Calculated properties

SrPbTiSnO6 [Pmm2]
functional: PBE
remark: doubtful: it includes the strain energy of another functional's geometry
E_f: -2.2 eV/atom

PtNi3Si4 [Amm2]
functional: PBE
remark: doubtful: it includes the strain energy of another functional's geometry
E_f: -0.5 eV/atom

Ba4BiSb [Cmmm]
functional: PBEsol
E_f: -0.8 eV/atom

EuFe2As2 [I4/mmm]
functional: MACE-MPA-0 (machine-learned potential)
E_f: -0.6 eV/atom

VWN2 [P6_3/mmc]
functional: AM05
remark: doubtful: it includes the strain energy of another functional's geometry
E_f: -0.8 eV/atom

VSnS4 [P3m1]
functional: PET-OMat-S+D3(BJ) (machine-learned potential)
E_f: -0.7 eV/atom

Ga3NP2 [P3m1]
functional: PBE+D3
remark: doubtful: it includes the strain energy of another functional's geometry
E_f: -0.2 eV/atom

MnFeCoGa [F-43m]
functional: r2SCAN
remark: doubtful: it includes the strain energy of another functional's geometry
E_f: 0.0 eV/atom

GeHf3O8 [Amm2]
functional: PW91
remark: doubtful: it includes the strain energy of another functional's geometry
E_f: -3.0 eV/atom

Li4ZrO4 [Cmcm]
functional: PBEsol
E_f: -2.5 eV/atom
lab value: Li4ZrO4 (phase not stated): formation enthalpy -567 kcal/mol (single crystal, 298 K)

AgInO2 [P4/mmm]
functional: MACE-MPA-0 (machine-learned potential)
remark: doubtful: it includes the strain energy of another functional's geometry
E_f: -0.7 eV/atom

BaAl2ZrO6 [P4/mmm]
functional: PBE
remark: doubtful: it includes the strain energy of another functional's geometry
E_f: -2.8 eV/atom

ordered Hf0.25Zr0.75O2 [Pmm2]
functional: revPBE
remark: doubtful: it includes the strain energy of another functional's geometry
E_f: -3.3 eV/atom

γ-CuBr
functional: MS2
E_f: -0.2 eV/atom
lab value: formation enthalpy -104.6 kJ/mol, or -0.5421 eV/atom (sphalerite)

ordered Si0.5Ge0.5 [I-4m2]
functional: SCAN
remark: doubtful: it includes the strain energy of another functional's geometry
E_f: 0.4 eV/atom

CoPdNi2Si8 [Cm]
functional: PBEsol
E_f: -0.5 eV/atom

VMoC2 [R-3m]
functional: PBE
remark: doubtful: it includes the strain energy of another functional's geometry
E_f: -0.2 eV/atom

In4Sb3Bi [P-4m2]
functional: PBE
E_f: -0.1 eV/atom

In4PAs2Sb [Pmm2]
functional: PBEsol
E_f: -0.1 eV/atom

HfVPtSe6 [P3m1]
functional: PBE+D3(BJ)
E_f: -0.8 eV/atom

Ga4P3N [P-43m]
functional: PBE+D2
remark: doubtful: it includes the strain energy of another functional's geometry
E_f: -0.4 eV/atom

CsRbGeI6 [F-43m]
functional: PBE
E_f: -0.9 eV/atom

Mg2LiGe [F-43m]
functional: rSCAN
E_f: -0.1 eV/atom

ordered Mg2Ge0.5Si0.5O4 [P3m1]
functional: RPBE
remark: doubtful: it includes the strain energy of another functional's geometry
E_f: -2.3 eV/atom